First-principles data

We ran MS2 on LuPb2TaO6 [R3] and found that its computed band gap E_g is 1.8 eV.
We ran GGA-PBE on AuCu3-type ScPd3 and found that its computed band gap E_g is 0.0 eV.
We ran LDA on AlBNP [P3m1] (on the lattice of GaBNP) and found that its computed band gap E_g is 1.2 eV.
When Cd3Se2Te [Cmc2_1, #36] ([100] axis strained by -3.6%, remaining dimensions unchanged) is calculated with r²SCAN, the computed band gap E_g is 1.1 eV.
We ran LDA+SOC on InCl [Cmcm] (+2.4% uniaxial strain along [010]) and found that its computed band gap E_g is 0.8 eV.
When W2TeO9 [Cmmm, #65] (-2.4% uniaxial strain parallel to [100]) is calculated with HSE06@PBE, the computed band gap E_g is 2.3 eV.
We ran GGA-PBE on ScAlO3 [C2/m, #12] and found that its computed band gap E_g is 4.2 eV.
We ran r²SCAN on Fe3Pt4Ni5 [Pmmm, #47] (-1.2% uniaxial strain parallel to [001]) and found that its computed band gap E_g is 0.0 eV.
When SnSb2S2Te2 [I-4m2, #119] is calculated with r²SCAN, the computed band gap E_g is 0.0 eV.
We ran GGA-PBEsol on β-Si3N4 ((0001) biaxial strain, ε = +1.6%) and found that its computed band gap E_g is 4.2 eV. Measurements on unstrained Si3N4 (amorphous) find a band gap of 5.0 eV (stoichiometric).
When NiPdGe2 [P2_1/m, #11] is calculated with GGA-PBEsol, the computed band gap E_g is 0.0 eV.
We ran HSE06@PBE on ordered Cd0.5Zn0.5S [Pm, #6] ((001) biaxial strain, ε = +1.5%) and found that its computed band gap E_g is 2.4 eV.
We ran GGA-PBE on Mg3SeTe2 [C222] and found that its computed band gap E_g is 1.2 eV.
We ran HSE06+D3(BJ) on GaBNSb [P-6m2] (on the lattice of AlBNSb) and found that its computed band gap E_g is 0.0 eV.
We ran r²SCAN on Ta2Al3C4 [P6_3/mmc, #194] (under 10 GPa) and found that its computed band gap E_g is 0.0 eV.
We ran r2SCAN+D3(BJ) on ordered Mg0.25Cd0.25Zn0.5O [Amm2, #38] (+2% uniaxial strain parallel to [100]) and found that its computed band gap E_g is 1.1 eV.
We ran GGA-PBE on ordered Al0.75In0.25 [Pm-3m, #221] ((111) biaxial strain, ε = +0.75%) and found that its computed band gap E_g is 0.0 eV.
We ran HSE06 on LaYGa2O6 [I-42m, #121] and found that its computed band gap E_g is 5.1 eV.
We ran GGA-PBEsol on Pb2BiTaO6 [Pmm2, #25] and found that its computed band gap E_g is 1.3 eV.
We ran optB88-vdW on CoPtPdZn [Pmm2, #25] and found that its computed band gap E_g is 0.0 eV.
We ran r²SCAN on Al3AsSb2 [Cm] and found that its computed band gap E_g is 1.2 eV.
We ran vdW-DF-cx on In2Ga3Al3N8 [Pm] (+1% biaxial strain in the (100) plane) and found that its computed band gap E_g is 1.4 eV.
We ran GW (G0W0 from LDA) on 2H-WSe2 ((0001) biaxial strain, ε = -1%) (remark: doubtful) and found that its computed band gap E_g is 1.2 eV. In the lab, unstrained WSe2 (P63/mmc) shows a band gap of 1.16 eV (single crystal, indirect, photocurrent spectroscopy).
When ordered Mg0.5Zn0.5HfO3 [R3, #146] ((0001) biaxial strain, ε = -2.4%) is calculated with GGA-PBEsol, the computed band gap E_g is 4.6 eV.